{"compound": "a shorted capacitor of wurtzite Al0.67Sc0.33N (0001) between Pt(111) electrodes", "system": "8 cation planes thick, ordered alloy with zigzag chains of the rarer cation, fcc Pt strained to fit the film, abrupt single-domain model, polarized from bottom to top, with one added H atom in the layer of cation plane 5 from the bottom, one per 55 Å², neutral cell", "method": "PBEsol on r2SCAN+rVV10 geometries", "remark": "not checked against measurements", "energy to add one H relative to H2 at 0 K, uncorrected [eV]": 0.41}